We ran PBEsol on RhPt₃ (P4/mmm, tetragonal) and found that its D_calc is 19.51 g/cm³, its mean NN distance is 2.715 Å, its a-axis lattice constant is 2.745 Å, its unit cell dimension c is 7.773 Å and its mean bond length between the Rh site and its 12 nearest neighbours is 2.718 Å.